{"compound": "rhombohedral Ga3BP4", "space_group": "R3m", "system": "uniaxial strain ε = -1% along [0001]", "method": "rVV10", "energy relative to the unstrained cell [meV/atom]": 1.143, "uniaxial stress, positive in tension [GPa]": -1.911}
{"compound": "cubic CuBC4N4", "space_group": "P-43m", "system": "(111) plane strained biaxially by +1.2%", "method": "DFT (PBEsol)", "energy relative to the unstrained cell [meV/atom]": 0.836, "mean in-plane stress, positive in tension [GPa]": 0.765}
{"compound": "trigonal LiInTe2", "space_group": "P-3m1", "system": "uniaxial strain ε = -1.5% along [11-20]", "method": "r2SCAN+rVV10", "energy relative to the unstrained cell [meV/atom]": 1.137, "uniaxial stress, positive in tension [GPa]": -0.928}
{"compound": "3C-AlN", "system": "strained +3.6% in shear between [001] and [110]", "method": "DFT-LDA", "energy relative to the unstrained cell [meV/atom]": 7.834, "shear stress [GPa]": 6.854}
{"compound": "TaIrSi", "space_group": "F-43m", "system": "-2.25% biaxial strain in the (001) plane", "method": "r2SCAN meta-GGA", "energy relative to the unstrained cell [meV/atom]": 16.63, "mean in-plane stress, positive in tension [GPa]": -6.853}
{"compound": "trigonal Ti2Sn3S7Se3", "space_group": "P3m1", "system": "uniaxial strain ε = +0.75% along [11-20]", "method": "PET-OMAD-S+D3(BJ) (machine-learned potential)", "remark": "doubtful", "energy relative to the unstrained cell [meV/atom]": 0.438, "uniaxial stress, positive in tension [GPa]": 0.890}
{"compound": "tetragonal TiSnO4", "space_group": "I-4m2", "system": "(001) plane strained biaxially by +4.5%", "method": "DFT (PBEsol)", "energy relative to the unstrained cell [meV/atom]": 34.73, "mean in-plane stress, positive in tension [GPa]": 9.608}
{"compound": "trigonal GeZr2S3Se3", "space_group": "P3m1", "system": "(10-10) plane strained biaxially by -1.5%", "method": "rVV10", "energy relative to the unstrained cell [meV/atom]": 2.602, "mean in-plane stress, positive in tension [GPa]": -1.265}
{"compound": "Ag2In2SeS3", "space_group": "C2", "system": "+1% biaxial strain in the (001) plane", "method": "SevenNet-l3i5 (machine-learned potential)", "energy relative to the unstrained cell [meV/atom]": 1.002, "mean in-plane stress, positive in tension [GPa]": 0.611}
{"compound": "orthorhombic Ga2AlN2P", "space_group": "Imm2", "system": "+2.4% biaxial (001) strain at constant perpendicular cell length", "method": "r2SCAN meta-GGA", "energy relative to the unstrained cell [meV/atom]": 15.16, "mean in-plane stress, positive in tension [GPa]": 7.112}
{"compound": "Cu2O", "space_group": "Pn-3m", "system": "+3% uniaxial strain along [110], other dimensions held", "method": "r2SCAN meta-GGA", "energy relative to the unstrained cell [meV/atom]": 4.796, "uniaxial stress, positive in tension [GPa]": 3.978}
{"compound": "monoclinic Mo2SSe2Te", "space_group": "Pm", "system": "(001) plane strained biaxially by +1%", "method": "rVV10", "energy relative to the unstrained cell [meV/atom]": 2.464, "mean in-plane stress, positive in tension [GPa]": 1.775}